First-principles data

crystal	space group	system	theory	remark	result
two-atom system of uncharged Ni and Pt in free space	-	lowest electronic state found, relative to the separate atoms	scalar-relativistic PBE0	not checked against measurements; lacks spin-orbit coupling, which matters here	interaction energy (1 Å apart) 153.9 eV; interaction energy (1.1 Å apart) 94.37 eV; interaction energy (1.2 Å apart) 57.99 eV; interaction energy (1.3 Å apart) 35.35 eV; interaction energy (1.4 Å apart) 21.07 eV; interaction energy (1.5 Å apart) 11.89 eV
the reaction Ir(Me-amd)* → Ir(CH3NC(CH2)NCH3)* + H* on Si-terminated IrSi(011) (axes b < a < c)	-	Me-amd: N,N'-dimethylacetamidinate	r2SCAN+rVV10//rev-vdW-DF2	the same calculation in rev-vdW-DF2 missed its lab check	activation barrier from the adsorbed reactant 1.33 eV
wurtzite AlN	P63mc	interstitial C, net spin 1 μB at charge +1 and 2 μB at charge 0	HSE06	the spin is unsure; such values missed their lab check	relaxation energy (charge +1, from the geometry of charge 0) 1.12 eV; Huang Rhys factor (charge +1, from the geometry of charge 0) 19; effective phonon energy (charge +1, along the +1/0 configuration coordinate) 55 meV; relaxation energy (charge 0, from the geometry of charge +1) 1.03 eV; Huang Rhys factor (charge 0, from the geometry of charge +1) 15; effective phonon energy (charge 0, along the +1/0 configuration coordinate) 61 meV
tetragonal PdO	-	r2SCAN structure	r2SCAN+SOC	it has a gap, or nearly one, in some functional, so may be no metal	ballistic conductance per area (across the (001) plane) 0.0860 ×10¹⁵ S/m²; ballistic conductance per area (across the (100) plane) 0.109 ×10¹⁵ S/m²; ballistic conductance per area (across the (110) plane) 0.109 ×10¹⁵ S/m²; ballistic conductance per area (across the (101) plane) 0.106 ×10¹⁵ S/m²; ballistic conductance per area (across the (111) plane) 0.108 ×10¹⁵ S/m²
amorphous multicomponent oxide with In, Ga and Zn cations in a mole ratio of 1:1:4	-	Zn atom (bonded to 4 O; 3.36 Å from the defect) at an O vacancy (charge +2; the missing O was bonded to 4 Zn; nearest metals Zn at 2.0 Å, Zn at 2.1 Å, Zn at 2.2 Å, Zn at 2.8 Å and Zn at 3.3 Å)	HSE06 on r2SCAN geometries	such values missed their lab check; a learned potential made the glass	quadrupole coupling C_Q of ⁶⁷Zn 16.5 MHz
SiH$_{2}$SiH$_{2}$ on the mixed cobalt/silicon-terminated CoSi (100) surface	-	-	rev-vdW-DF2	-	shortest bond from adsorbate Si to surface Co 2.25 Å; shortest bond from adsorbate Si to surface Si 2.34 Å; shortest bond from adsorbate H to surface Co 1.53 Å; longest Si-H bond length within the adsorbate 1.84 Å; Si-Si bond length within the adsorbate 2.35 Å
thermal ALD of CuAl2 on Al-terminated θ-CuAl2(001) from [Cu(iPr-amd)]2, then Al(CH3)2Cl, then H2	-	doses: 10 Pa for 2 s then 100 Pa for 10 s then 100 Pa for 10 s, with 5 s purges, iPr-amd: N,N'-diisopropylacetamidinate	a mean-field microkinetic model on r2SCAN+rVV10//rev-vdW-DF2 (worse than guessing on published processes)	this model missed its lab check; the precursor already loosens a ligand as it lands; the model has no sink for the precursor's carbon, so any that stays limits growth; saturation is unsure, as dense layers rebuild the surface; no growth of CuAl2, with solid C favoured; that may be false, as this functional puts deposition too far uphill	net Al growth per cycle (200 °C) 0.00 atoms/nm²; net Cu growth per cycle (200 °C) 0.00 atoms/nm²
InGaZnO$_{4}$ (amorphous)	-	O atom (bonded to 1 In, 1 Ga and 1 Zn; 3.18 Å from the defect) at an O vacancy (charge 0; the missing O was bonded to 2 Ga and 1 Zn; nearest metals Ga at 1.6 Å, Zn at 1.6 Å, Ga at 1.7 Å, Zn at 3.1 Å and In at 3.3 Å)	r2SCAN	not checked against measurements; a learned potential made the glass; with the core hole its sign may differ	initial-state O 1s binding-energy shift (relative to its element's mean in the defect-free film) -0.30 eV; initial-state O 1s binding-energy shift (relative to the same atom without the defect) -0.03 eV
gas-phase dissociative ionization e⁻ + Al(acac)2 → Al(acac)⁺ + acac + 2 e⁻	-	acac: acetylacetonato	B2GP-PLYP-D3(BJ)//ωB97X-D3(BJ)	not checked against measurements	thermochemical threshold energy at 0 K 11.49 eV
silanol-terminated SiO$_{2}$(101) in the α-cristobalite structure, α$_{OH}$ = 4.9 OH/nm² (single silanols only)	-	reaction O-SiMe2(NMe2)* + H2O → O-SiMe(NMe2)(OH)* + CH4 (co-reactant's ligand exchange; following O-H* + SiMe2(NMe2)2 → O-SiMe2(NMe2)* + HNMe2; the grafted Si is bonded to one O of the surface), 1.63 nm² cell	transition-state theory on ωB97M-V//r2SCAN+rVV10	r2SCAN+rVV10 missed its lab check on barriers; a higher saddle may lie on the way	log10 of the rate of crossing the barrier in s⁻¹ (from the gas at 1 Torr, per free site, 100 °C) -21.7; log10 of the rate of crossing the barrier in s⁻¹ (from the gas at 1 Torr, per free site, 200 °C) -16.7; log10 of the rate of crossing the barrier in s⁻¹ (from the gas at 1 Torr, per free site, 300 °C) -13.5; log10 of the rate of crossing the barrier in s⁻¹ (from the gas at 1 Torr, per free site, 400 °C) -11.2; log10 of the rate constant of crossing the barrier in s⁻¹ (from the adsorbed state, 100 °C) -19.2; log10 of the rate constant of crossing the barrier in s⁻¹ (from the adsorbed state, 200 °C) -12.5
interstitial H in amorphous In-Ga-O with an In/Ga atomic ratio of 1/5	-	mean over samples, Fermi level at the conduction band minimum, against ½H2	r2SCAN	a learned potential made the glass; not checked against measurements	formation energy at the most stable site (charge +1) -0.81 eV; formation energy at the most stable site (charge -1, counting only the hydride at -1) 0.60 eV
thermal ALD of WSi2 on Si-terminated tetragonal WSi2(112) from WBr5, then SiH4	-	doses: 10 Pa for 2 s then 100 Pa for 10 s, with 5 s purges	a mean-field microkinetic model on optB88-vdW//rev-vdW-DF2 (worse than guessing on published processes)	this model missed its lab check; growth from the precursor alone may be false; some by-products' volatility is assumed; saturation is unsure, as dense layers rebuild the surface; no growth of WSi2; that may be false, as this functional puts deposition too far uphill	net Si growth per cycle (100 °C) 0.00 atoms/nm²; net W growth per cycle (100 °C) 0.00 atoms/nm²
clean (100) surface of TiN	-	reaction Mo(NtBu)2(NMe2)2 → Mo(NtBu)2(NMe2)* + NMe2* (Mo(NtBu)2(NMe2)2 = bis(tert-butylimido)bis(dimethylamido)molybdenum) at a full inhibitor layer of butanal (bound by butanal → C4H7O* + ½ H2; 5.6 per nm²), less one molecule per cell,, 1.78 nm² cell, gas at 10 Pa	transition-state theory on r2SCAN+rVV10	not checked against measurements; a product has no bond to the surface, and might desorb; an unconfirmed saddle; the product can fall back, so it assumes a further step that takes 1 s; with estimated vibrations	log10 of the net rate per site in s⁻¹, ignoring competing reactions (150 °C) -23.2; log10 of the net rate per site in s⁻¹, ignoring competing reactions (250 °C) -20.9; log10 of the net rate per site in s⁻¹, ignoring competing reactions (350 °C) -20.5
amorphous TiO2 with 4.1 OH per nm²	-	reaction C6H11O* + H2 → C6H12O + H* at a full inhibitor layer of 3-hexyne (bound by hexyne + H* → C6H11*; 2.7 per nm²), 1.46 nm² cell, gas at 10 Pa	transition-state theory on ωB97M-V//r2SCAN+rVV10	r2SCAN+rVV10 missed its lab check on layers' densities and losses; one patch of a glass that a learned potential made	log10 of the reverse rate constant in s⁻¹ (250 °C) 9.2; Arrhenius activation energy of desorption of the gaseous product (250 °C) 0.87 eV; log10 of the rate constant of desorption of the gaseous product in s⁻¹ (250 °C) 9.8
gas-phase AuI homolysis to Au and I	-	-	PBE0-D3(BJ)//ωB97X-D3(BJ)	not checked against measurements; includes a large, rough spin-orbit shift	bond dissociation energy at 0 K 2.34 eV
zinc-blende GaP	-	V$_{P}$, in its lowest form at each charge	r2SCAN	not checked against measurements	relaxation volume (charge +1, Fermi level at the valence band top) -6.5 Å³; relaxation volume (charge +1, Fermi level at the conduction band bottom) -9.6 Å³; slope of the formation energy with tensile biaxial strain in the (001) plane (charge +1, Fermi level at the valence band top, minimum over orientations) 41 meV/%; slope of the formation energy with tensile biaxial strain in the (001) plane (charge +1, Fermi level at the valence band top, maximum over orientations) 41 meV/%; slope of the formation energy with tensile strain under uniaxial stress along [110] (charge +1, Fermi level at the valence band top, minimum over orientations) 20 meV/%; slope of the formation energy with tensile strain under uniaxial stress along [110] (charge +1, Fermi level at the valence band top, maximum over orientations) 20 meV/%
fluorite CaF$_{2}$	-	Cu$_{i}$	DD-RSH-CAM	this charge state isn't settled	distance from the Cu atom to its nearest neighbour, F (charge +2) 1.95 Å; distance from the Cu atom to its nearest neighbour, F (charge +1) 2.27 Å; distance from the Cu atom to its nearest neighbour, F (charge 0) 2.44 Å; distance from the Cu atom to its nearest neighbour, F (charge -1) 2.58 Å
Mo	Im$\bar{3}$m	step edge parallel to [1$\bar{1}$0] between (110) terraces, unreconstructed, one layer high, from the vicinal (3 3 -2) surface with terraces 4.7 Å wide	PBEsol	-	lowering of the step energy by relaxation (per period) 401 meV; number of missing neighbours per period (within 3.25 Å, beyond the terraces') 4; step period 4.42 Å; step height 2.21 Å
Ge atom occupying an Ta site in amorphous TaN	-	mean over sites	RPBE on r2SCAN geometries	not checked against measurements; a learned potential made the glass; some hops don't start from their lowest state; some hops end in hardly any well; the glass settled further at some sites; some hops differ from the host atom's; sites were chosen for an easy hop of the host's atom	activation energy of the vacancy hop relative to Ta's own (barrier difference less binding) -1.21 eV
cassiterite (SnO$_{2}$)	-	Ta$_{Sn}$	DD-RSH-CAM	a further charge may be stable; this method missed its lab check	highest stable charge 1 e; lowest stable charge 0.00 e
vacant O site near the junction of Si$_{4}$O$_{5}$N$_{2}$ with the (001) surface of Si	-	2.7 Å into the amorphous Si4O5N2 from interface 2, at a site bonded to 2 Si	HISS	one site in one model; one charge is only metastable; a lower state of another sort isn't counted; the same calculation in HSE06 missed its lab check	transition level above valence band of Si (+2/+1) -0.19 eV; transition level above valence band of Si (+2/0) -0.23 eV
gas-phase dissociation triaz → (CH3)2CHNNNC(CH3)2 + H	-	parent molecule: the neutral radical of the 1,3-diisopropyltriazenido ligand	B2GP-PLYP-D3(BJ)//ωB97X-D3(BJ)	not checked against measurements	bond dissociation energy at 0 K 1.33 eV
Si	Fd$\bar{3}$m	As replacing Si at the 90° Lomer dislocation, Burgers vector 1/2⟨110⟩, line along ⟨110⟩, glide plane (001), core structure: 5/7 ring, one defect per 15.4 Å of line	r2SCAN	the crystal between the cell's cores is strongly sheared	distance from As to its nearest atom (in the bulk, charge +1) 2.42 Å; Löwdin charge of As (in the bulk, charge +1) 0.04 e
two-atom system of uncharged Ru and Cd in free space	-	lowest electronic state found, spin-unrestricted	scalar-relativistic Hartree-Fock	unlike r2SCAN's	net number of unpaired spins (2 Å apart) 4